Calculated properties

DFT-r2SCAN predicts that AlN₂Sc (#26) has a bulk over shear modulus of 2.80, a longitudinal sound speed of 8.28 km/s, a transverse sound speed of 4.07 km/s, a mean sound speed of 4.57 km/s, a Debye temperature of 592 K and a minimum lattice thermal conductivity of 1.7 W/(m K). DFT-r2SCAN predicts that Mg4Ag5Bi (P4/mmm) (remark: metallic, and in good metals electrons carry most of the heat) has a bulk over shear modulus of 3.36, a longitudinal sound speed of 3.65 km/s, a transverse sound speed of 1.68 km/s, a mean sound speed of 1.90 km/s, a Debye temperature of 210 K and a minimum lattice thermal conductivity of 0.54 W/(m K). r2SCAN+rVV10 predicts that La5AlSe4 (I4/m) (remark: metallic, and in good metals electrons carry most of the heat) has a bulk over shear modulus of 1.87, a longitudinal sound speed of 4.38 km/s, a transverse sound speed of 2.45 km/s, a mean sound speed of 2.73 km/s, a Debye temperature of 264 K and a minimum lattice thermal conductivity of 0.54 W/(m K). r2SCAN+rVV10 predicts that F₇KSb₂ (#14) has a bulk over shear modulus of 2.47, a longitudinal sound speed of 3.13 km/s, a transverse sound speed of 1.61 km/s, a mean sound speed of 1.80 km/s, a Debye temperature of 213 K and a minimum lattice thermal conductivity of 0.56 W/(m K). DFT-r2SCAN predicts that CrIrO₆Zn (#102) has a bulk over shear modulus of 2.52, a longitudinal sound speed of 6.56 km/s, a transverse sound speed of 3.34 km/s, a mean sound speed of 3.74 km/s, a Debye temperature of 514 K and a minimum lattice thermal conductivity of 1.6 W/(m K). r2SCAN+rVV10 predicts that Na₃NpO₄(OH)₂·6H₂O (#15) has a bulk over shear modulus of 2.28, a longitudinal sound speed of 4.30 km/s, a transverse sound speed of 2.27 km/s, a mean sound speed of 2.53 km/s, a Debye temperature of 361 K and a minimum lattice thermal conductivity of 1.1 W/(m K). DFT-r2SCAN gives BaMoO₆Pd (#149) a bulk over shear modulus of 2.69, a longitudinal sound speed of 5.17 km/s, a transverse sound speed of 2.58 km/s, a mean sound speed of 2.89 km/s, a Debye temperature of 348 K and a minimum lattice thermal conductivity of 0.94 W/(m K). DFT-r2SCAN predicts that PdPtScZr (#216) (remark: metallic, and in good metals electrons carry most of the heat) has a bulk over shear modulus of 5.06, a longitudinal sound speed of 4.23 km/s, a transverse sound speed of 1.67 km/s, a mean sound speed of 1.90 km/s, a Debye temperature of 215 K and a minimum lattice thermal conductivity of 0.61 W/(m K). DFT-r2SCAN gives GaNdPt (#62) (remark: metallic, and in good metals electrons carry most of the heat) a bulk over shear modulus of 3.75, a longitudinal sound speed of 3.70 km/s, a transverse sound speed of 1.64 km/s, a mean sound speed of 1.85 km/s, a Debye temperature of 200 K and a minimum lattice thermal conductivity of 0.51 W/(m K). DFT-r2SCAN gives LiO₄SiY (#14) a bulk over shear modulus of 2.09, a longitudinal sound speed of 7.22 km/s, a transverse sound speed of 3.90 km/s, a mean sound speed of 4.35 km/s, a Debye temperature of 569 K and a minimum lattice thermal conductivity of 1.6 W/(m K). DFT-r2SCAN gives K₃LiO₄Si (#14) a bulk over shear modulus of 2.04, a longitudinal sound speed of 5.05 km/s, a transverse sound speed of 2.75 km/s, a mean sound speed of 3.07 km/s, a Debye temperature of 368 K and a minimum lattice thermal conductivity of 0.96 W/(m K). DFT-r2SCAN gives PS₃Y₄ (#139) (remark: metallic, and in good metals electrons carry most of the heat) a bulk over shear modulus of 1.68, a longitudinal sound speed of 6.10 km/s, a transverse sound speed of 3.51 km/s, a mean sound speed of 3.90 km/s, a Debye temperature of 417 K and a minimum lattice thermal conductivity of 0.94 W/(m K). r2SCAN+rVV10 gives AgInSe₄Si (#82) a bulk over shear modulus of 2.00, a longitudinal sound speed of 3.47 km/s, a transverse sound speed of 1.90 km/s, a mean sound speed of 2.12 km/s, a Debye temperature of 215 K and a minimum lattice thermal conductivity of 0.47 W/(m K). r2SCAN+rVV10 predicts that RbLiThTe3 (Cmcm) has a bulk over shear modulus of 1.68, a longitudinal sound speed of 2.77 km/s, a transverse sound speed of 1.60 km/s, a mean sound speed of 1.77 km/s, a Debye temperature of 161 K and a minimum lattice thermal conductivity of 0.31 W/(m K). DFT-r2SCAN gives Ba2Al3Si (Pmm2) (remark: metallic, and in good metals electrons carry most of the heat) a bulk over shear modulus of 1.28, a longitudinal sound speed of 5.04 km/s, a transverse sound speed of 3.12 km/s, a mean sound speed of 3.44 km/s, a Debye temperature of 330 K and a minimum lattice thermal conductivity of 0.65 W/(m K). DFT-r2SCAN predicts that AuMg₂Pd (#123) (remark: metallic, and in good metals electrons carry most of the heat) has a bulk over shear modulus of 2.99, a longitudinal sound speed of 4.02 km/s, a transverse sound speed of 1.93 km/s, a mean sound speed of 2.17 km/s, a Debye temperature of 254 K and a minimum lattice thermal conductivity of 0.67 W/(m K). DFT-r2SCAN predicts that TaRh6In5 (Cmmm) (remark: metallic, and in good metals electrons carry most of the heat) has a bulk over shear modulus of 2.57, a longitudinal sound speed of 4.82 km/s, a transverse sound speed of 2.44 km/s, a mean sound speed of 2.74 km/s, a Debye temperature of 321 K and a minimum lattice thermal conductivity of 0.84 W/(m K). DFT-r2SCAN gives GdPdSb (#186) (remark: metallic, and in good metals electrons carry most of the heat) a bulk over shear modulus of 2.12, a longitudinal sound speed of 4.00 km/s, a transverse sound speed of 2.15 km/s, a mean sound speed of 2.40 km/s, a Debye temperature of 252 K and a minimum lattice thermal conductivity of 0.57 W/(m K). DFT-r2SCAN gives Ge₃Ni₄Si (#6) (remark: metallic, and in good metals electrons carry most of the heat) a bulk over shear modulus of 2.10, a longitudinal sound speed of 5.75 km/s, a transverse sound speed of 3.11 km/s, a mean sound speed of 3.47 km/s, a Debye temperature of 440 K and a minimum lattice thermal conductivity of 1.2 W/(m K). DFT-r2SCAN gives RhSc₂Si₃ (#8) (remark: metallic, and in good metals electrons carry most of the heat) a bulk over shear modulus of 2.30, a longitudinal sound speed of 6.47 km/s, a transverse sound speed of 3.39 km/s, a mean sound speed of 3.80 km/s, a Debye temperature of 448 K and a minimum lattice thermal conductivity of 1.2 W/(m K). DFT-r2SCAN gives As₄Ga₂MgSr₂ (#12) a bulk over shear modulus of 1.92, a longitudinal sound speed of 4.18 km/s, a transverse sound speed of 2.32 km/s, a mean sound speed of 2.58 km/s, a Debye temperature of 266 K and a minimum lattice thermal conductivity of 0.59 W/(m K). DFT-r2SCAN gives Mg2PdSn (P4/mmm) (remark: metallic, and in good metals electrons carry most of the heat) a bulk over shear modulus of 3.79, a longitudinal sound speed of 3.88 km/s, a transverse sound speed of 1.72 km/s, a mean sound speed of 1.94 km/s, a Debye temperature of 215 K and a minimum lattice thermal conductivity of 0.56 W/(m K). r2SCAN+rVV10 predicts that Cl₄LiTl (#12) has a bulk over shear modulus of 1.89, a longitudinal sound speed of 2.80 km/s, a transverse sound speed of 1.56 km/s, a mean sound speed of 1.73 km/s, a Debye temperature of 180 K and a minimum lattice thermal conductivity of 0.40 W/(m K). DFT-r2SCAN gives BaCoS2 (P-1) a bulk over shear modulus of 2.19, a longitudinal sound speed of 4.29 km/s, a transverse sound speed of 2.29 km/s, a mean sound speed of 2.55 km/s, a Debye temperature of 267 K and a minimum lattice thermal conductivity of 0.61 W/(m K). r2SCAN+rVV10 gives (NH4)4HgBr6 (P4/mnc) a bulk over shear modulus of 1.76, a longitudinal sound speed of 2.98 km/s, a transverse sound speed of 1.69 km/s, a mean sound speed of 1.88 km/s, a Debye temperature of 237 K and a minimum lattice thermal conductivity of 0.63 W/(m K). DFT-r2SCAN gives orthorhombic GeMnN₂ a bulk over shear modulus of 2.20, a longitudinal sound speed of 7.01 km/s, a transverse sound speed of 3.73 km/s, a mean sound speed of 4.17 km/s, a Debye temperature of 544 K and a minimum lattice thermal conductivity of 1.5 W/(m K). DFT-r2SCAN predicts that AlAuCaIn (#12) (remark: metallic, and in good metals electrons carry most of the heat) has a bulk over shear modulus of 1.71, a longitudinal sound speed of 4.16 km/s, a transverse sound speed of 2.39 km/s, a mean sound speed of 2.65 km/s, a Debye temperature of 283 K and a minimum lattice thermal conductivity of 0.64 W/(m K). DFT-r2SCAN gives Sc2ZrFe9 (R-3m) (remark: metallic, and in good metals electrons carry most of the heat) a bulk over shear modulus of 1.75, a longitudinal sound speed of 5.89 km/s, a transverse sound speed of 3.36 km/s, a mean sound speed of 3.73 km/s, a Debye temperature of 459 K and a minimum lattice thermal conductivity of 1.2 W/(m K). DFT-r2SCAN predicts that NbRu₃Sc₂ (#65) has a bulk over shear modulus of 2.00, a longitudinal sound speed of 6.05 km/s, a transverse sound speed of 3.32 km/s, a mean sound speed of 3.70 km/s, a Debye temperature of 436 K and a minimum lattice thermal conductivity of 1.1 W/(m K). DFT-r2SCAN gives Ga₂La₈Zn (#12) (remark: metallic, and in good metals electrons carry most of the heat) a bulk over shear modulus of 3.47, a longitudinal sound speed of 2.72 km/s, a transverse sound speed of 1.24 km/s, a mean sound speed of 1.40 km/s, a Debye temperature of 133 K and a minimum lattice thermal conductivity of 0.29 W/(m K). DFT-r2SCAN predicts that AlCo₂Ho₆ (#71) (remark: metallic, and in good metals electrons carry most of the heat) has a bulk over shear modulus of 1.79, a longitudinal sound speed of 3.35 km/s, a transverse sound speed of 1.90 km/s, a mean sound speed of 2.11 km/s, a Debye temperature of 218 K and a minimum lattice thermal conductivity of 0.48 W/(m K). DFT-r2SCAN predicts that AgCNH₂S₂ (#122) has a bulk over shear modulus of 2.24, a longitudinal sound speed of 4.01 km/s, a transverse sound speed of 2.12 km/s, a mean sound speed of 2.37 km/s, a Debye temperature of 294 K and a minimum lattice thermal conductivity of 0.79 W/(m K).